{"formula": "NdAu2Al2", "sg": "P4/nmm", "xc": "r2SCAN", "room-temperature resistivity [uOhm cm]": 20.8}
{"formula": "CsNaCaI3Br", "sg": "Cmc21", "xc": "r2SCAN", "crystallographic density D_x [g/cm^3]": 3.79, "formation energy with respect to competing phases [meV per atom]": 55, "energy of cohesion [eV atom⁻¹]": 3.07}
{"formula": "NaCuO2", "sg": "P21/c", "xc": "r2SCAN+U", "K_0 [GPa]": 76}
{"formula": "open-framework Si (Si24)", "xc": "r2SCAN, without spin-orbit coupling, averaged at 300 K, over all directions", "mean hole effective mass m_h* [mₑ]": 0.30, "measured": "Si (phase not stated): hole mass = 0.16 m_e (lowest hole mass)"}
{"formula": "Re2OsC", "sg": "P-6m2", "xc": "r2SCAN", "shear modulus μ [GPa]": 272, "Young's modulus (Y) [GPa]": 672}
{"formula": "Sc2Te3 (scandium telluride)", "sg": "Fddd", "case": "temperature: 600, bands: hse06, carriers: holes, doping: 19", "xc": "AMSET without the carriers' screening of phonons (r2SCAN's bands fitted to HSE06's, with spin-orbit coupling)", "AMSET-calculated hole mobility μ_h at 600 K [cm² V⁻¹ s⁻¹]": 65, "AMSET hole mobility along the second-best axis at 600 K [cm² V⁻¹ s⁻¹]": 64, "POP share of the total hole scattering rate at 600 K (pure crystal) [%]": 98, "inverse hole lifetime due to polar phonons in the impurity-free crystal at 600 K [per ps]": 92.7, "AMSET-calculated mobility at 600 K for a hole concentration of 10¹⁹ cm⁻³ [cm² V⁻¹ s⁻¹]": 60, "σ (p = 10¹⁹ cm⁻³, 600 K, AMSET) [S/cm]": 98}
{"formula": "CsRb2TlNd4Te8", "sg": "C2/m", "case": "temperature: 300", "xc": "r2SCAN+rVV10", "c-axis lattice thermal conductivity at 300 K from the Boltzmann transport equation with r2SCAN [W m⁻¹ K⁻¹]": 0.60}
{"formula": "Mg2Rh2B (magnesium rhodium boride)", "sg": "Immm", "xc": "r2SCAN", "V/N [Å3/atom]": 14.3}
{"formula": "HgBe2Te3 (mercury beryllium telluride)", "sg": "Imm2", "case": "(310) slab", "xc": "r2SCAN", "γ_surf [J m-2]": 0.41}
{"formula": "intermetallic AuBe2", "sg": "P63/mmc", "case": "(10-12) slab", "xc": "r2SCAN", "γ_surf [J m-2]": 1.57}
{"formula": "MnCrNbO6", "sg": "P42nm", "xc": "HSE06", "theoretical energy band gap [eV]": 2.47}
{"formula": "Ca5Sm2Rh", "sg": "C2/m", "xc": "PBEsol", "V/N [Å3/atom]": 36.0}
{"formula": "Ti4SiN3", "sg": "P63/mmc", "xc": "r2SCAN", "ΔH_f [eV atom⁻¹]": -1.62}
{"formula": "BaCaPCl", "sg": "R3m", "xc": "r2SCAN+rVV10", "crystallographic density D_x [g/cm^3]": 3.40, "energy of cohesion [eV atom⁻¹]": 4.27}
{"formula": "Zn3GeP2Se2", "sg": "Pm", "xc": "r2SCAN+rVV10", "phonon mean free path at 50% cumulative lattice thermal conductivity at 300 K (BTE, r2SCAN) [nm]": 148.5, "relative weight of four-phonon processes in the scattering of heat-conducting phonons at 300 K (r2SCAN Boltzmann transport) [%]": 10.6}
{"formula": "W2FeB2 (tungsten iron boride)", "sg": "Immm", "xc": "r2SCAN", "crystallographic density D_x [g/cm^3]": 14.30, "formation energy with respect to competing phases [meV per atom]": 16, "energy of cohesion [eV atom⁻¹]": 6.96, "density of states at the Fermi level [per eV per atom]": 0.41}
{"formula": "ordered Ba0.5Ca0.5Sn3", "sg": "P4/mmm", "xc": "LDA", "shear modulus μ [GPa]": 29, "Young's modulus (Y) [GPa]": 74}
{"formula": "PtBe4Al", "sg": "P-6m2", "case": "(11-20) surface", "xc": "r2SCAN", "γ_surf [J m-2]": 1.64}
{"formula": "Li12MgZn12In4Ge16", "sg": "I-43m", "xc": "r2SCAN", "ΔH_f [eV atom⁻¹]": -0.13}
{"formula": "Ga9ON7", "sg": "P3m1", "xc": "r2SCAN", "K_0 [GPa]": 166}
{"formula": "Li2HgSnSe4", "sg": "I-4", "case": "temperature: 300", "xc": "Boltzmann equation in PET-MAD, on a structure that the potential relaxed and DFT didn't", "mean phonon thermal conductivity κ_ph at 300 K from the Peierls-Boltzmann equation with a learned interatomic potential [W m⁻¹ K⁻¹]": 1.70, "lattice thermal conductivity along the most conductive direction at 300 K from the Boltzmann transport equation with a machine-learned potential [W m⁻¹ K⁻¹]": 1.76, "MLIP-BTE phonon thermal conductivity at 300 K, minimised over all directions [W m⁻¹ K⁻¹]": 1.57, "κ_L,max/κ_L,min at 300 K (MLIP, BTE)": 1.12, "average lattice thermal conductivity without isotope scattering at 300 K from the Boltzmann transport equation with a machine-learned interatomic potential [W m⁻¹ K⁻¹]": 1.72, "mean relative phonon linewidth at 300 K (BTE, machine-learning potential) [%]": 2.32}
{"formula": "Y3AlB", "sg": "Pm-3m", "xc": "r2SCAN", "ΔH_f [eV atom⁻¹]": -0.23}
{"formula": "Bi2Si2O7", "sg": "P21/c", "xc": "r2SCAN", "ΔH_f [eV atom⁻¹]": -2.25}
{"formula": "intermetallic Nb6IrAl", "sg": "Pm-3", "case": "(211) slab", "xc": "r2SCAN", "γ_surf [J m-2]": 2.53}